Calculated properties

CrTa2N3 (P-6m2), at p = 4 GPa by BLYP (remark: doubtful) → mean density of states in a window of roughly ±0.2 eV centred on EF 0.526 states/eV per atom